Calculated properties

At the transition-state theory on r2SCAN+rVV10 level, a single Cu adatom at a close-packed step, with Zn in every second site of its edge, of Cu(100) (remark: this method missed its lab check on barriers; the added element's arrangement is assumed) shows a jump rate per path over the step edge to the lower terrace at 25 °C of 0.0048 s⁻¹, a jump rate per path over the step edge to the lower terrace at 100 °C of 4.8 s⁻¹, a jump rate per path over the step edge to the lower terrace at 250 °C of 13000 s⁻¹ and a jump rate per path over the step edge to the lower terrace at 400 °C of 980000 s⁻¹.

According to transition-state theory on RPBE with r2SCAN+rVV10's prefactor, an isolated Ru adatom at the A-type step (square microfacet) of Ag(111) (remark: the same calculation in r2SCAN+rVV10 missed its lab check on barriers; the adatom is metastable, as it's lower once it enters or rearranges the surface) has a jump rate per path over the step edge to the lower terrace at 25 °C of 500 s⁻¹, a jump rate per path over the step edge to the lower terrace at 100 °C of 43000 s⁻¹, a jump rate per path over the step edge to the lower terrace at 250 °C of 6.8e+06 s⁻¹ and a jump rate per path over the step edge to the lower terrace at 400 °C of 1.1e+08 s⁻¹.

According to transition-state theory on RPBE with PBEsol's prefactor, a single Ru adatom at a B step (with a triangular microfacet), with Si in every third site of its edge, of Ru(0001) (remark: the same calculation in r2SCAN+rVV10 missed its lab check on barriers; functionals disagree on its spin; the added element's arrangement is assumed) has a jump rate per path over the step edge to the lower terrace at 25 °C of 15 s⁻¹, a jump rate per path over the step edge to the lower terrace at 100 °C of 2600 s⁻¹, a jump rate per path over the step edge to the lower terrace at 250 °C of 940000 s⁻¹ and a jump rate per path over the step edge to the lower terrace at 400 °C of 2.4e+07 s⁻¹.

At the transition-state theory on r2SCAN+rVV10 with PBEsol's prefactor level, Rh/Rh(111), single adatom at a B-type step with alternating Rh and Zn edge atoms (remark: this method missed its lab check on barriers; the adatom is metastable, as it's lower once it enters or rearranges the surface; the slab's magnetism may be an artefact; the added element's arrangement is assumed) shows a jump rate per path over the step edge to the lower terrace at 25 °C of 0.0014 s⁻¹, a jump rate per path over the step edge to the lower terrace at 100 °C of 1.5 s⁻¹, a jump rate per path over the step edge to the lower terrace at 250 °C of 4400 s⁻¹ and a jump rate per path over the step edge to the lower terrace at 400 °C of 360000 s⁻¹.

According to transition-state theory on PBEsol with r2SCAN+rVV10's prefactor, Ir/Ir(111), single adatom at a B-type step with alternating Ir and Ti edge atoms (remark: the same calculation in r2SCAN+rVV10 missed its lab check on barriers; the adatom is metastable, as it's lower once it enters or rearranges the surface; the added element's arrangement is assumed) has a jump rate per path over the step edge to the lower terrace at 25 °C of 5.8 s⁻¹, a jump rate per path over the step edge to the lower terrace at 100 °C of 1200 s⁻¹, a jump rate per path over the step edge to the lower terrace at 250 °C of 540000 s⁻¹ and a jump rate per path over the step edge to the lower terrace at 400 °C of 1.6e+07 s⁻¹.

According to transition-state theory on RPBE with r2SCAN+rVV10's prefactor, a lone Al adatom at a step of Mo(110) whose edge runs along a close-packed row (remark: the same calculation in r2SCAN+rVV10 missed its lab check on barriers) has a jump rate per path over the step edge to the lower terrace at 25 °C of 0.0069 s⁻¹, a jump rate per path over the step edge to the lower terrace at 100 °C of 6.9 s⁻¹, a jump rate per path over the step edge to the lower terrace at 250 °C of 18000 s⁻¹ and a jump rate per path over the step edge to the lower terrace at 400 °C of 1.5e+06 s⁻¹.